Relaxed structures from a DFT study of Cd on Y's site in YAl3N4 (Cm)

They can include metastable forms and reference structures, such as a clean host or a free molecule. Learned potentials proposed many of the starting structures, and made any amorphous part.

A periodic cell (Al27CdN36Y8, charge +1, atomic moments summing to 1.6 μB), relaxed in DD-RSH-CAM:
72
Lattice="0 -9.8123 0 9.1326 0 5.0285 -8.6343 -4.9061 5.0669" pbc="T T T"
Y 0.005 -3.149 0.027
N 0.133 -4.912 1.235
N 0.138 -8.233 1.342
N 0.163 -1.484 1.43
Al 1.847 -8.229 2.086
Al 1.826 -4.903 2.058
Al 1.933 -1.58 2.136
Al -1.348 -8.195 2.433
Al -1.328 -4.923 2.397
Al -1.398 -11.388 2.474
N 4.725 -8.169 3.441
N -1.196 -6.538 3.409
N 4.735 -4.921 3.426
N -1.169 -3.254 3.363
N 4.684 -1.643 3.45
N -1.229 -9.8 3.477
N 1.307 -4.907 3.929
N 1.331 -11.434 3.988
N -4.628 -9.809 4.001
N 1.31 -8.184 3.963
N -4.649 -6.547 3.972
N -4.609 -3.273 3.996
Al 0.427 -3.265 4.425
Al 6.314 -1.63 4.446
Al -5.432 -11.454 4.542
Al 0.403 -9.807 4.47
Al -5.536 -8.172 4.49
Al 6.346 -8.185 4.456
Al 0.407 -6.545 4.452
Al -5.547 -4.912 4.514
Al 6.361 -4.918 4.459
Y -8.514 -11.524 5.037
Y 3.233 -8.187 5.034
Y -2.706 -6.553 5.017
Y 3.233 -4.911 5.019
Y -2.648 -3.288 5.021
Y 3.234 -11.45 5.088
Y -2.702 -9.799 5.091
N -2.571 -11.475 6.381
N 3.325 -9.804 6.426
N -2.579 -8.153 6.403
N 3.33 -6.546 6.366
N -2.578 -4.92 6.35
N 3.334 -3.293 6.409
N -5.847 -11.456 6.499
N 0.081 -9.807 6.523
N -5.857 -8.162 6.53
N 6.003 -8.184 6.509
N 0.095 -6.545 6.509
N 6.008 -4.907 6.5
N 0.088 -3.288 6.498
N 5.997 -1.628 6.517
N -5.771 -4.901 6.564
Al -0.876 -11.461 7.142
Al 5.035 -6.543 7.126
Al -0.891 -4.931 7.133
Al 5.054 -3.283 7.147
Al 5.047 -9.8 7.155
Al -0.879 -8.156 7.15
Al 1.821 -3.387 7.444
Al -4.032 -11.465 7.512
Al 1.811 -9.723 7.456
Al -4.044 -8.175 7.52
Al 1.857 -6.536 7.495
Al -4.013 -4.902 7.512
N 2.08 -11.456 8.37
N 1.956 -8.176 8.514
N 2.006 -4.925 8.488
N -1.346 -11.46 9.033
N -1.399 -8.17 9.033
N -1.496 -4.921 8.958
Cd 0.417 -4.867 9.961
